Task: estimate the r2SCAN result for cubic Rh2Bi2O7 (Fd-3m).
Answer: intraband plasma frequency 2.26 eV, r.m.s. Fermi speed 2.28 ×10⁵ m/s, bulk resistivity × electron mean free path 23.5 ×10⁻¹⁶ Ω m² and current spin polarization 4 %

Task: estimate the r2SCAN result for tetragonal CuNi5Ti2 (I4/mmm).
Answer: real part of the dielectric function at 633 nm 8.9 and imaginary permittivity ε″ at 633 nm 53

Task: estimate the r2SCAN result for ortho-II YBCO6.5.
Answer: average Bader charge of Ba 1.54 e, average Bader charge of Y 2.24 e, average Bader charge of Cu 0.98 e and average Bader charge of O -1.27 e

Task: estimate the r2SCAN result for orthorhombic Ga4Ag4Ba3 (Immm).
Answer: first-neighbor distance r(Ag–Ga) 2.66 angstrom, first-neighbor distance r(Ba–Ag) 3.52 angstrom and first-neighbor distance r(Ba–Ga) 3.53 angstrom

Q: What does r2SCAN give for Ba2Mg2Al15 (R-3m)?
A: The bulk resistivity times mean free path along the axis where the product is largest is 17.5 ×10⁻¹⁶ Ω m².

Task: estimate the r2SCAN result for triclinic MgCuLi2F6 (P1).
Answer: average volume per atom 10.1 Å^3/atom

Task: estimate the r2SCAN result for orthorhombic PtPd4Zr (Cmmm).
Answer: zirconium 4d occupation number per atom 2.7, zirconium 4d band centre (filled states only, Fermi level at zero) -3.41 eV, palladium 4d occupation number per atom 9.3, palladium 4d band centre (filled states only, Fermi level at zero) -2.82 eV, platinum 5d occupation number per atom 9.0 and platinum 5d band centre (filled states only, Fermi level at zero) -3.48 eV

Q: What does r2SCAN give for rhombohedral Ba3RbSbO6 (R-3c)?
A: The electron DOS mass mde is 0.43 m_e, the CB effective density of states at 300 K is 7.1e+18 cm^-3, the CB1–CB2 separation is 0.62 eV, the hole effective mass mp* is 6.7 m_e, the hole DOS effective mass is 15 m_e and the Nv at 300 K is 1.4e+21 cm^-3.

Q: What does r2SCAN give for hexagonal SnAuCu6 (P-6m2)?
A: The unscreened intraband plasma energy is 6.32 eV, the smallest principal value of unscreened ħω_p is 5.75 eV, the first (lowest) plasmon energy is 11.71 eV, the plasmonic quality factor −ε1/ε2 at 633 nm is 1.8, the solar absorptivity of the opaque material is 24 % and the visible light transmission (VLT) through a 10 nm film is 35 %.

Task: estimate the r²SCAN+rVV10 result for monoclinic TlRbGeSe2S (C2/m).
Answer: average Bader charge of Rb 0.82 e, average Bader charge of Tl 0.56 e, average Bader charge of Ge 1.18 e, average Bader charge of Se -0.83 e and average Bader charge of S -0.90 e

Task: estimate the r2SCAN result for RhIrGe2 (Pmn21).
Answer: Fermi-level density of states g(EF) in the presence of SOC 0.49 per eV per atom

Q: What does r2SCAN give for trigonal AlW2 (P-3m1)?
A: The tungsten 5d occupation number per atom is 5.1, the tungsten 5d band centre (filled states only, Fermi level at zero) is -2.93 eV, the aluminum 3p occupation number per atom is 2.3 and the aluminum 3p band centre (filled states only, Fermi level at zero) is -4.25 eV.

Task: estimate the r2SCAN result for tetragonal Ir2NpSi2 (P4/nmm).
Answer: average Bader charge of Np 1.63 e, average Bader charge of Ir -1.83 e and average Bader charge of Si 1.02 e

Task: estimate the r2SCAN result for LaScPt2Al (I-4m2).
Answer: calculated Eg (with SOC) 0.00 eV

Q: What does r²SCAN+U+rVV10 give for monoclinic MnCuRbBr6 (C2)?
A: The electron mass parallel to the b-axis is 0.93 m_e and the me* at 17° from the (100) plane normal is 39 m_e.

Task: estimate the r²SCAN+rVV10 result for orthorhombic EuCaCl4 (Cmmm).
Answer: mh* along c 12 m_e